Simulation summary

RPBE-D3//r2SCAN+rVV10 predicts that Si2H6 on the (101) face of fluorinated anatase TiO2 with 5.2 terminal F and 5.2 bridging F per nm² (molecular adsorbate, areal density 0.86 nm⁻²) (remark: not checked against measurements; at best metastable, as a reacted form is lower in r2SCAN+rVV10) has an electronic adsorption energy ΔE_ads, exothermic negative of -0.31 eV.
rev-vdW-DF2 gives Rh(Me-amd)(CO)2 adsorbed on Rh(111) precovered with 5.1 C2H5 per nm² (1.57 nm² cell, Me-amd: N,N'-dimethylacetamidinate) (remark: this method missed its lab check on clean surfaces; a ligand is bound by another atom than usual) an adsorbate binding energy (negative = attractive) of -1.60 eV and a ΔΔE_ads vs. clean surface (positive = weaker binding) of 1.96 eV.
optB88-vdW//rev-vdW-DF2 gives CH3 adsorbed on Si-terminated MnP-type RhSi(011) (axes b < a < c) precovered with 4.4 PF3 per nm² (supercell area of 1.58 nm²) (remark: the same calculation in rev-vdW-DF2 missed its lab check on clean surfaces) an adsorbate binding energy (negative = attractive) of -2.41 eV and a ΔΔE_ads vs. clean surface (positive = weaker binding) of 0.21 eV.
ωB97M-V//r2SCAN+rVV10 gives α-cristobalite SiO2(101) with 4.9 F per nm² and adsorbed XeF2 (molecular adsorbate, areal density 0.61 nm⁻²) (remark: not checked against measurements) an electronic adsorption energy ΔE_ads, exothermic negative of -0.37 eV.
RPBE//rev-vdW-DF2 gives atomic Cl adsorbed on Si-terminated tetragonal MoSi2(112) precovered with 3.6 (Cp) per nm² (supercell area of 1.65 nm²) (remark: the same calculation in rev-vdW-DF2 missed its lab check on clean surfaces; the search may have missed a lower arrangement of the layer) an adsorbate binding energy (negative = attractive) of -2.78 eV.
optB88-vdW//rev-vdW-DF2 gives Al(N(CH3)2)3 adsorbed on Al/Sc-terminated Al3Sc(111) precovered with 3.4 N(CH3)2 per nm² (2.03 nm² cell) (remark: the same calculation in rev-vdW-DF2 missed its lab check on clean surfaces) an adsorbate binding energy (negative = attractive) of -0.81 eV.
HSE06-D3//r2SCAN+rVV10 gives BF3 adsorbed on GaN(0001), with NH2 on three in four of the top Ga atoms and NH3 on the rest (coverage 0.95 per nm², intact) (remark: not checked against measurements; the slab has an unscreened polarization field) an electronic adsorption energy ΔE_ads, exothermic negative of -1.15 eV.
RPBE//rev-vdW-DF2 gives Ni(Me-amd)2 adsorbed on Al-terminated NiAl(100) (Me-amd: N,N'-dimethylacetamidinate) (remark: the same calculation in rev-vdW-DF2 missed its lab check; some starts fell apart, so it may be short-lived) an adsorbate binding energy (negative = attractive) of -3.64 eV and a ΔE_form (ref. Ni(s), CH4(g), NH3(g), H2(g)) of 8.45 eV.
optB88-vdW//rev-vdW-DF2 gives SiH3CH3 adsorbed on the CO-precovered (3.4 nm⁻²), Co/Si-terminated CoSi(100) surface (supercell area of 1.17 nm²) (remark: the same calculation in rev-vdW-DF2 missed its lab check on clean surfaces) an adsorbate binding energy (negative = attractive) of -1.33 eV.
HSE06-D3//r2SCAN+rVV10 predicts that CO2 adsorbed on bare In0.5Ga0.5As(110) (coverage 0.69 per nm², intact) (remark: the same calculation in r2SCAN+rVV10 missed its lab check; the alloy is an ordered stand-in) has an electronic adsorption energy ΔE_ads, exothermic negative of -0.35 eV.
rev-vdW-DF2//r2SCAN+rVV10 predicts that WF6 on the clean TiO2-terminated tetragonal SrTiO3(001) surface (molecular adsorbate, areal density 0.83 nm⁻²) (remark: not checked against measurements; the real surface's reconstruction is left out; at best metastable, as a reacted form is lower in r2SCAN+rVV10) has an electronic adsorption energy ΔE_ads, exothermic negative of -1.99 eV.
RPBE//rev-vdW-DF2 gives Si2H6 coadsorbed with acac on Ru(10-15) (acac preadsorbed at 1.8 nm⁻²) (1.69 nm² cell, acac: acetylacetonate) (remark: the same calculation in rev-vdW-DF2 missed its lab check on clean surfaces; an adsorbed state may be short-lived; only a state on top of the layer, and a chemisorbed one may have been missed; it may split as it lands) an adsorbate binding energy (negative = attractive) of 0.23 eV.
RPBE//rev-vdW-DF2 predicts that N2O adsorbed on Ir(111) precovered with 2.9 PF3 per nm² (1.03 nm² cell) (remark: the same calculation in rev-vdW-DF2 missed its lab check on clean surfaces) has an adsorbate binding energy (negative = attractive) of 0.27 eV and a ΔΔE_ads vs. clean surface (positive = weaker binding) of 0.01 eV.
ωB97M-V//r2SCAN+rVV10 gives hydroxylated β-Ga2O3(010) (5.8 terminal + 5.8 bridging OH per nm²) with adsorbed CHF3 (molecular adsorbate, areal density 0.73 nm⁻²) (remark: not checked against measurements) an electronic adsorption energy ΔE_ads, exothermic negative of -0.57 eV.
RPBE//rev-vdW-DF2 predicts that CH3I adsorbed on Al/Cu-terminated η2-CuAl(001) (axes b < c < a) (remark: the same calculation in rev-vdW-DF2 missed its lab check) has an adsorbate binding energy (negative = attractive) of -0.09 eV and a reaction energy to form it from the gases CH4, HI and H2 of 0.64 eV.
rev-vdW-DF2//r2SCAN+rVV10 predicts that Pt(MeCp)Me3 adsorbed on Si(111), with one Cl on each top Si atom (molecular adsorbate, areal density 0.87 nm⁻²) (remark: not checked against measurements) has an electronic adsorption energy ΔE_ads, exothermic negative of -0.45 eV.